DFT results

HSE06 on r²SCAN geometries run on bulk Si (Fd-3m) containing N_Si defects at a site fraction of 1.56% (7.7×10²⁰ cm⁻³), periodic dopant array, charge state q = 0, cell fixed to the undoped r2SCAN lattice, local symmetry 3m, no SOC (remark: not checked against measurements; another form is close in energy, and other methods may prefer it) finished: dopant-induced VB edge shift (host-core reference) = -0.025 eV, Bloch spectral weight of the VB edge = 89 %, N share of the VB edge = 1.7 %, spin splitting at the top of the valence band (E_minority − E_majority) = -0.020 eV, change in CBM energy due to doping, with the host atom cores as reference = -0.045 eV, unfolded spectral weight of the conduction band minimum = 53 %
HSE06 on r²SCAN geometries run on β-phase Ga₂O₃ (C2/m) at a doping level of 3.2×10²¹ cm⁻³ (Sn substituting for 8.33% of the Ga atoms), periodic neutral impurity centers of C1h symmetry, 6 O in the first coordination shell, pristine r2SCAN lattice vectors, non-SOC calculation (remark: not checked against measurements) finished: dopant-induced VB edge shift (host-core reference) = -0.129 eV, Bloch spectral weight of the VB edge = 95 %, Sn share of the VB edge = 0.2 %, change in CBM energy due to doping, with the host atom cores as reference = -0.552 eV, unfolded spectral weight of the conduction band minimum = 97 %, Sn contribution to the conduction band minimum = 11 %
TASK on r²SCAN geometries run on tin-doped Si₃Ge (P-4m2) containing 2.5×10²⁰ cm⁻³ of substitutional Sn_Si (0.694% of that sublattice), ordered alloy, periodic array of neutral dopants, site beside 2 Si and 2 Ge, at the undoped r2SCAN lattice, site symmetry mm2, no spin-orbit coupling (remark: not checked against measurements; another form is close in energy, and other methods may prefer it) finished: dopant-induced VB edge shift (host-core reference) = 0.013 eV, Bloch spectral weight of the VB edge = 99 %, Sn share of the VB edge = 1.4 %, change in CBM energy due to doping, with the host atom cores as reference = 0.001 eV, unfolded spectral weight of the conduction band minimum = 100 %, Sn contribution to the conduction band minimum = 0.6 %
r2SCAN run on 3C-SiC:Ga (F-43m, 0.926% of Si sites, [Ga] = 4.5×10²⁰ cm⁻³), neutral dopants on a regular lattice, r2SCAN cell of the dopant-free crystal, SOC off (remark: not checked against measurements) finished: dopant-induced VB edge shift (host-core reference) = 0.070 eV, Bloch spectral weight of the VB edge = 84 %, Ga share of the VB edge = 3.1 %, change in CBM energy due to doping, with the host atom cores as reference = 0.032 eV, unfolded spectral weight of the conduction band minimum = 99 %, Ga contribution to the conduction band minimum = 0.5 %
r2SCAN run on Al-substituted R3m InGaZnO₄ (In-site fraction 4%, dopant density 4.9×10²⁰ cm⁻³), Ga and Zn ordered into separate layers, periodic impurities in the neutral charge state, lattice vectors from r2SCAN before doping, SOC off (remark: not checked against measurements) finished: dopant-induced VB edge shift (host-core reference) = 0.001 eV, Bloch spectral weight of the VB edge = 99 %, Al share of the VB edge = 0.0 %, change in CBM energy due to doping, with the host atom cores as reference = 0.006 eV, unfolded spectral weight of the conduction band minimum = 100 %, Al contribution to the conduction band minimum = 0.4 %
r²SCAN on r²SCAN+rVV10 geometries run on 2H-MoSe2 (P63/mmc) with Cl on 6.25% of the Se sites (2.0×10²¹ cm⁻³), bulk layered crystal, periodic array of neutral dopants, at the undoped r2SCAN+rVV10 lattice, no spin-orbit coupling (remark: not checked against measurements) finished: dopant-induced VB edge shift (host-core reference) = -0.061 eV, Bloch spectral weight of the VB edge = 97 %, Cl share of the VB edge = 0.5 %, spin splitting at the top of the valence band (E_minority − E_majority) = 0.078 eV, change in CBM energy due to doping, with the host atom cores as reference = -0.069 eV, unfolded spectral weight of the conduction band minimum = 74 %
r2SCAN run on bulk SiGe (F-43m) in which 3.12% of the silicon sites are occupied by indium (impurity density 7.3×10²⁰ cm⁻³), ordered alloy, neutral dopants in a periodic supercell, undoped r2SCAN lattice parameters, without SOC (remark: not checked against measurements) finished: dopant-induced VB edge shift (host-core reference) = 0.164 eV, Bloch spectral weight of the VB edge = 89 %, In share of the VB edge = 5.4 %, change in CBM energy due to doping, with the host atom cores as reference = 0.051 eV, unfolded spectral weight of the conduction band minimum = 98 %, In contribution to the conduction band minimum = 1.1 %
HSE06 on r²SCAN geometries run on indium-doped Si₃Ge (P-4m2) containing 7.5×10²⁰ cm⁻³ of substitutional In_Ge (6.25% of that sublattice), ordered alloy, neutral dopants in a periodic supercell, undoped r2SCAN lattice parameters, without SOC (remark: not checked against measurements) finished: dopant-induced VB edge shift (host-core reference) = 0.201 eV, Bloch spectral weight of the VB edge = 90 %, In share of the VB edge = 5.8 %, change in CBM energy due to doping, with the host atom cores as reference = 0.060 eV, unfolded spectral weight of the conduction band minimum = 97 %, In contribution to the conduction band minimum = 3.0 %
LAK on r²SCAN geometries run on GaAs (space group F-43m) doped with Se to 1.4×10²¹ cm⁻³ (6.25% substitution of As), neutral dopants on a regular lattice, r2SCAN cell of the dopant-free crystal, SOC off (remark: not checked against measurements) finished: dopant-induced VB edge shift (host-core reference) = -0.135 eV, Bloch spectral weight of the VB edge = 97 %, Se share of the VB edge = 3.2 %, change in CBM energy due to doping, with the host atom cores as reference = -0.189 eV, unfolded spectral weight of the conduction band minimum = 96 %, Se contribution to the conduction band minimum = 3.7 %
HSE06 on r²SCAN geometries run on bulk InP (F-43m) in which 3.12% of the indium sites are occupied by cadmium (impurity density 6.1×10²⁰ cm⁻³), periodically arranged neutral impurities, cell dimensions from r2SCAN+rVV10 for the undoped crystal, no spin-orbit interaction (remark: not checked against measurements) finished: dopant-induced VB edge shift (host-core reference) = 0.096 eV, Bloch spectral weight of the VB edge = 97 %, Cd share of the VB edge = 2.0 %, change in CBM energy due to doping, with the host atom cores as reference = 0.060 eV, unfolded spectral weight of the conduction band minimum = 99 %, Cd contribution to the conduction band minimum = 0.7 %
LAK on r²SCAN geometries run on Ge-doped 4H-SiC (P6₃mc, 0.781% of Si sites substituted, 3.8×10²⁰ cm⁻³), uncharged dopants in a regular array, each on a hexagonal site next to 4 carbon atoms, r2SCAN lattice as before doping, 3m symmetry at the dopant, SOC ignored (remark: not checked against measurements; another form is close in energy, and other methods may prefer it) finished: dopant-induced VB edge shift (host-core reference) = 0.003 eV, Bloch spectral weight of the VB edge = 100 %, Ge share of the VB edge = 0.4 %, change in CBM energy due to doping, with the host atom cores as reference = 0.005 eV, unfolded spectral weight of the conduction band minimum = 99 %, Ge contribution to the conduction band minimum = 0.5 %
r2SCAN run on Si (Fd-3m) with Sn on 1.85% of the Si sites (9.2×10²⁰ cm⁻³), periodic array of neutral dopants, at the undoped r2SCAN lattice, no spin-orbit coupling (remark: not checked against measurements) finished: dopant-induced VB edge shift (host-core reference) = 0.062 eV, Bloch spectral weight of the VB edge = 95 %, Sn share of the VB edge = 6.8 %, change in CBM energy due to doping, with the host atom cores as reference = 0.003 eV, unfolded spectral weight of the conduction band minimum = 99 %, Sn contribution to the conduction band minimum = 2.4 %
TASK on r²SCAN geometries run on As-doped 4H-SiC (P6₃mc, 0.781% of Si sites substituted, 3.8×10²⁰ cm⁻³), neutral dopant in a periodic supercell, quasi-cubic site with 4 C neighbors, undoped r2SCAN lattice parameters, 3m site symmetry, without SOC (remark: not checked against measurements; another form is close in energy, and other methods may prefer it) finished: dopant-induced VB edge shift (host-core reference) = -0.013 eV, Bloch spectral weight of the VB edge = 100 %, As share of the VB edge = 0.1 %, change in CBM energy due to doping, with the host atom cores as reference = -0.041 eV, unfolded spectral weight of the conduction band minimum = 96 %, As contribution to the conduction band minimum = 1.8 %
r2SCAN run on bulk InAs (F-43m) in which 1.56% of the indium sites are occupied by germanium (impurity density 2.8×10²⁰ cm⁻³), periodically arranged neutral impurities, cell dimensions from r2SCAN+rVV10 for the undoped crystal, no spin-orbit interaction (remark: not checked against measurements) finished: dopant-induced VB edge shift (host-core reference) = -0.019 eV, Bloch spectral weight of the VB edge = 99 %, Ge share of the VB edge = 0.1 %, change in CBM energy due to doping, with the host atom cores as reference = -0.095 eV, unfolded spectral weight of the conduction band minimum = 93 %, Ge contribution to the conduction band minimum = 2.4 %
TASK on r²SCAN geometries run on GaAs (F-43m) with Zn on 6.25% of the Ga sites (1.4×10²¹ cm⁻³), periodic array of neutral dopants, at the undoped r2SCAN lattice, no spin-orbit coupling (remark: not checked against measurements) finished: dopant-induced VB edge shift (host-core reference) = 0.149 eV, Bloch spectral weight of the VB edge = 97 %, Zn share of the VB edge = 3.2 %, change in CBM energy due to doping, with the host atom cores as reference = 0.151 eV, unfolded spectral weight of the conduction band minimum = 97 %, Zn contribution to the conduction band minimum = 1.3 %
r2SCAN run on β-Ga2O3 (C2/m) with Sb on 4.17% of the Ga sites (1.6×10²¹ cm⁻³), periodic array of neutral dopants, site beside 6 O, at the undoped r2SCAN lattice, site symmetry m, no spin-orbit coupling (remark: not checked against measurements; another form is close in energy, and other methods may prefer it) finished: dopant-induced VB edge shift (host-core reference) = -0.029 eV, Bloch spectral weight of the VB edge = 95 %, Sb share of the VB edge = 0.2 %
LAK on r²SCAN geometries run on Al-doped 4H-SiC (P6₃mc, 1.56% of C sites substituted, 7.6×10²⁰ cm⁻³), uncharged dopants in a regular array, each on a hexagonal site next to 4 silicon atoms, r2SCAN lattice as before doping, 3m symmetry at the dopant, SOC ignored (remark: not checked against measurements; another form is close in energy, and other methods may prefer it) finished: dopant-induced VB edge shift (host-core reference) = -0.119 eV, Bloch spectral weight of the VB edge = 82 %, Al share of the VB edge = 0.6 %, spin splitting at the top of the valence band (E_minority − E_majority) = 0.016 eV, change in CBM energy due to doping, with the host atom cores as reference = -0.024 eV, unfolded spectral weight of the conduction band minimum = 97 %
r2SCAN run on 3C-SiC (space group F-43m) doped with 3.0×10²¹ cm⁻³ Sn occupying 6.25% of the Si sites, neutral dopants on a regular lattice, r2SCAN cell of the dopant-free crystal, SOC off (remark: not checked against measurements) finished: dopant-induced VB edge shift (host-core reference) = 0.016 eV, Bloch spectral weight of the VB edge = 90 %, Sn share of the VB edge = 4.8 %, change in CBM energy due to doping, with the host atom cores as reference = 0.027 eV, unfolded spectral weight of the conduction band minimum = 95 %, Sn contribution to the conduction band minimum = 8.0 %
LAK on r²SCAN geometries run on boron-doped Si₃Ge (P-4m2) containing 7.5×10²⁰ cm⁻³ of substitutional B_Si (2.08% of that sublattice), ordered alloy, periodic array of neutral dopants, site beside 4 Si, at the undoped r2SCAN lattice, site symmetry -42m, no spin-orbit coupling (remark: not checked against measurements; another form is close in energy, and other methods may prefer it) finished: dopant-induced VB edge shift (host-core reference) = 0.085 eV, Bloch spectral weight of the VB edge = 99 %, B share of the VB edge = 1.9 %, change in CBM energy due to doping, with the host atom cores as reference = 0.036 eV, unfolded spectral weight of the conduction band minimum = 100 %, B contribution to the conduction band minimum = 0.0 %
TASK on r²SCAN+rVV10 geometries run on Re-doped 2H-MoSe₂ (P63/mmc) with 3.12% of Mo sites substituted (5.0×10²⁰ cm⁻³), bulk layered material, ordered neutral dopants, lattice constants fixed at pristine r2SCAN+rVV10 values, SOC neglected (remark: not checked against measurements; its carriers are neither clearly free nor bound) finished: dopant-induced VB edge shift (host-core reference) = -0.027 eV, Bloch spectral weight of the VB edge = 99 %, Re share of the VB edge = 1.7 %, spin splitting at the top of the valence band (E_minority − E_majority) = 0.023 eV
r²SCAN on r²SCAN+rVV10 geometries run on 2H-WS2 (P63/mmc) with P on 1.56% of the S sites (5.7×10²⁰ cm⁻³), bulk layered crystal, periodic array of neutral dopants, at the undoped r2SCAN+rVV10 lattice, no spin-orbit coupling (remark: not checked against measurements) finished: dopant-induced VB edge shift (host-core reference) = 0.072 eV, Bloch spectral weight of the VB edge = 96 %, P share of the VB edge = 2.4 %, change in CBM energy due to doping, with the host atom cores as reference = 0.021 eV, unfolded spectral weight of the conduction band minimum = 98 %, P contribution to the conduction band minimum = 0.2 %
TASK on r²SCAN geometries run on cubic In₂O₃ (Ia-3) doped with 1.9×10²¹ cm⁻³ Ga (6.25% of the In sites), neutral dopants periodically arranged on sites of symmetry -3 with 6-fold oxygen coordination, undoped lattice constants from r2SCAN, SOC omitted (remark: not checked against measurements; another form is close in energy, and other methods may prefer it) finished: dopant-induced VB edge shift (host-core reference) = 0.034 eV, Bloch spectral weight of the VB edge = 96 %, Ga share of the VB edge = 0.6 %, change in CBM energy due to doping, with the host atom cores as reference = -0.017 eV, unfolded spectral weight of the conduction band minimum = 100 %, Ga contribution to the conduction band minimum = 3.5 %
TASK on r²SCAN geometries run on InGaZnO₄ (R3m) containing 1.4×10²¹ cm⁻³ of Hf_Ga defects (11.1% of Ga sites), Ga and Zn ordered into separate layers, periodic impurities in the neutral charge state, lattice vectors from r2SCAN before doping, SOC off (remark: not checked against measurements) finished: dopant-induced VB edge shift (host-core reference) = -0.069 eV, Bloch spectral weight of the VB edge = 96 %, Hf share of the VB edge = 0.2 %, change in CBM energy due to doping, with the host atom cores as reference = -0.003 eV, unfolded spectral weight of the conduction band minimum = 98 %, Hf contribution to the conduction band minimum = 1.2 %
r2SCAN run on ZnO (P63mc) with La on 2.78% of the Zn sites (1.2×10²¹ cm⁻³), periodic array of neutral dopants, at the undoped r2SCAN lattice, no spin-orbit coupling (remark: not checked against measurements) finished: dopant-induced VB edge shift (host-core reference) = -0.006 eV, Bloch spectral weight of the VB edge = 90 %, La share of the VB edge = 0.1 %, change in CBM energy due to doping, with the host atom cores as reference = 0.051 eV, unfolded spectral weight of the conduction band minimum = 93 %, La contribution to the conduction band minimum = 1.1 %
HSE06 on r²SCAN geometries run on β-Ga2O3 (C2/m) with Nb on 4.17% of the Ga sites (1.6×10²¹ cm⁻³), periodic array of neutral dopants, site beside 6 O, at the undoped r2SCAN lattice, site symmetry m, no spin-orbit coupling (remark: not checked against measurements; dopant states pin the Fermi level, so the carrier count is an estimate) finished: dopant-induced VB edge shift (host-core reference) = -0.011 eV, Bloch spectral weight of the VB edge = 96 %, Nb share of the VB edge = 0.1 %, spin splitting at the top of the valence band (E_minority − E_majority) = 0.016 eV, change in CBM energy due to doping, with the host atom cores as reference = 0.150 eV, unfolded spectral weight of the conduction band minimum = 86 %
r2SCAN run on heavily tantalum-doped SnO₂ (P42/mnm) with 2.08% tin-site substitution (5.7×10²⁰ cm⁻³), neutral dopants on a regular lattice, r2SCAN cell of the dopant-free crystal, SOC off (remark: not checked against measurements) finished: dopant-induced VB edge shift (host-core reference) = -0.020 eV, Bloch spectral weight of the VB edge = 98 %, Ta share of the VB edge = 0.0 %, change in CBM energy due to doping, with the host atom cores as reference = 0.033 eV, unfolded spectral weight of the conduction band minimum = 99 %, Ta contribution to the conduction band minimum = 0.6 %
r2SCAN run on Si₃Ge (P-4m2) doped with 7.5×10²⁰ cm⁻³ phosphorus (6.25% of the Ge sites), ordered alloy, neutral dopants in a periodic supercell, undoped r2SCAN lattice parameters, without SOC (remark: not checked against measurements) finished: dopant-induced VB edge shift (host-core reference) = -0.065 eV, Bloch spectral weight of the VB edge = 98 %, P share of the VB edge = 1.4 %, change in CBM energy due to doping, with the host atom cores as reference = -0.071 eV, unfolded spectral weight of the conduction band minimum = 97 %, P contribution to the conduction band minimum = 4.2 %
HSE06 on r²SCAN geometries run on SiGe (space group F-43m) doped with Sb to 1.5×10²¹ cm⁻³ (6.25% substitution of Ge), ordered alloy, neutral dopants in a periodic supercell, undoped r2SCAN lattice parameters, without SOC (remark: not checked against measurements) finished: dopant-induced VB edge shift (host-core reference) = -0.081 eV, Bloch spectral weight of the VB edge = 99 %, Sb share of the VB edge = 5.0 %, change in CBM energy due to doping, with the host atom cores as reference = -0.140 eV, unfolded spectral weight of the conduction band minimum = 97 %, Sb contribution to the conduction band minimum = 7.9 %
r²SCAN on r²SCAN+rVV10 geometries run on 2H-MoS2 (P63/mmc) with Br on 6.25% of the S sites (2.3×10²¹ cm⁻³), bulk layered crystal, periodic array of neutral dopants, at the undoped r2SCAN+rVV10 lattice, no spin-orbit coupling (remark: not checked against measurements; its carriers are neither clearly free nor bound) finished: dopant-induced VB edge shift (host-core reference) = -0.042 eV, Bloch spectral weight of the VB edge = 97 %, Br share of the VB edge = 0.4 %, change in CBM energy due to doping, with the host atom cores as reference = -0.186 eV, unfolded spectral weight of the conduction band minimum = 88 %, Br contribution to the conduction band minimum = 4.2 %
HSE06 on r²SCAN geometries run on bulk InAs (F-43m) in which 3.7% of the arsenic sites are occupied by oxygen (impurity density 6.6×10²⁰ cm⁻³), periodically arranged neutral impurities, cell dimensions from r2SCAN+rVV10 for the undoped crystal, no spin-orbit interaction (remark: not checked against measurements; its carriers are neither clearly free nor bound) finished: dopant-induced VB edge shift (host-core reference) = -0.063 eV, Bloch spectral weight of the VB edge = 91 %, O share of the VB edge = 0.7 %
TASK on r²SCAN geometries run on 4H-SiC (P63mc) with As on 2.78% of the Si sites (1.3×10²¹ cm⁻³), periodic array of neutral dopants, site beside 4 C (quasi-cubic), at the undoped r2SCAN lattice, site symmetry 3m, no spin-orbit coupling (remark: not checked against measurements; another form is close in energy, and other methods may prefer it) finished: dopant-induced VB edge shift (host-core reference) = -0.043 eV, Bloch spectral weight of the VB edge = 99 %, As share of the VB edge = 0.4 %, change in CBM energy due to doping, with the host atom cores as reference = -0.098 eV, unfolded spectral weight of the conduction band minimum = 99 %, As contribution to the conduction band minimum = 3.8 %
r2SCAN run on Bi-substituted 4H-SiC (P63mc, 6.25% of Si atoms replaced, dopant density 3.0×10²¹ cm⁻³), neutral dopant in a periodic supercell, quasi-cubic site with 4 C neighbors, undoped r2SCAN lattice parameters, 3m site symmetry, without SOC (remark: not checked against measurements; another form is close in energy, and other methods may prefer it; its carriers are neither clearly free nor bound) finished: dopant-induced VB edge shift (host-core reference) = -0.041 eV, Bloch spectral weight of the VB edge = 85 %, Bi share of the VB edge = 6.4 %